Computed values

At the r²SCAN level, a neutral palladium vacancy (V<sub>Pd</sub>) (11-fold site) in Pd<sub>5</sub>TiSi (P4/mmm) (28-atom cell, from the pure elements) shows a defect formation energy of 2.17 eV.

At the r2SCAN+SOC level, Zr substituting for Hf (site 3 of 3) in Hf5TiC6 (P4/mmm) (1 in 20) shows a density of states within about 0.4 eV of the Fermi level of 0.126 states/eV per atom.

At the MACE-MPA-0 (machine-learned potential) level, Sn<sub>2</sub>In<sub>2</sub>RuMn (P42<sub>1</sub>2) shows a shear modulus (Hill average) of 37.42 GPa, a Young's modulus (Hill average) of 95.57 GPa, a highest zone-centre vibration of the computed cell of 202.3 cm⁻¹, an energy of mixing from RuInSn and MnInSn in the P4/mbm structure of -29.27 meV/atom, a Poisson's ratio (Hill average) of 0.277 and a longitudinal speed of sound in a polycrystal of 3.773 km/s.

According to SG4, a zirconium atom occupying a scandium lattice site (Zr<sub>Sc</sub>) in Sc<sub>2</sub>C (P-3m1) (1 in 18) has a density of states within about 0.4 eV of the Fermi level of 0.826 states/eV per atom.

According to HSE06, a neutral selenium vacancy (V<sub>Se</sub>) (site 2 of 2) in Cd<sub>4</sub>MgSe<sub>2</sub>Te<sub>3</sub> (Cm) (30-atom cell) has a computed widest gap near the Fermi level of 1.310 eV and a computed gap between filled and empty levels of 1.310 eV.

At the PBEsol level, Fe<sub>2</sub>RuBa<sub>3</sub>O<sub>9</sub> (P-3m1) shows a density of states within about 0.4 eV of the Fermi level of 0.438 states/eV per atom, a spin polarisation near the Fermi level of 27.08 %, a shear modulus (Hill average) of 88.49 GPa, a Young's modulus (Hill average) of 223.7 GPa, an elastic constant C11 of 289.6 GPa and an elastic constant C12 of 99.90 GPa.

According to HSE06, Re substituting for As in Ag3AsS4 (Pmn21) (1 in 4) has a lattice constant a of 7.931 Å, a lattice constant b of 6.984 Å, a lattice constant c of 6.677 Å, a mean distance from the doped site to its 4 nearest neighbours of 2.218 Å and a change in volume per atom of 0.241 %.

At the PBEsol level, a neutral palladium vacancy (V<sub>Pd</sub>) (4-fold site) in Zn<sub>2</sub>Pd<sub>2</sub>Ca (I4/mmm) (30-atom cell, from the pure elements) shows a defect formation energy of 1.63 eV.

At the HSE06 level, a germanium atom occupying an arsenic lattice site (Ge<sub>As</sub>) in Al<sub>6</sub>N<sub>5</sub>As (R3) (1 in 4) shows a computed widest gap near the Fermi level of 1.696 eV, a computed gap between filled and empty levels of 1.060 eV, a net spin moment of the cell of 1 μB and a largest spin moment on one atom of 0.226 μB.

According to HSE06, Nb<sub>2</sub>FeTe<sub>3</sub>S<sub>3</sub> (Cm) has a largest spin moment on one atom of 2.922 μB.

At the HSE06 level, a sulfur atom occupying an oxygen lattice site (S<sub>O</sub>) (next to 1 Cd and 5 Mg) in CdMg<sub>3</sub>O<sub>4</sub> (Cmmm) (1 in 16) shows a computed widest gap near the Fermi level of 3.678 eV and a computed gap between filled and empty levels of 3.678 eV.

At the r2SCAN+rVV10 level, Hg substituting for Cu in YCuSnS3 (Ama2) (1 in 6) (remark: doubtful) shows a computed widest gap near the Fermi level of 0.272 eV.

According to HSE06, a (010)-oriented Ga<sub>4</sub>ZrSc surface (Imm2) (13.1 Å film) has a density of states within about 0.2 eV of the Fermi level of 0.408 states/eV per atom.

According to r²SCAN, neutral interstitial hydrogen (H<sub>i</sub>) in Pd<sub>9</sub>TaMg<sub>2</sub> (P4/mmm) (24-atom cell) has a largest shift of a host atom of 0.017 Å.

At the r²SCAN level, the (010) surface of Cs2AgCl7 (I4/mmm) (7.6 Å film) shows a surface energy of 0.12 J/m².

At the HSE06+D3 level, Pt4S3Se5 (Cm) shows a computed band gap of 0.44 eV.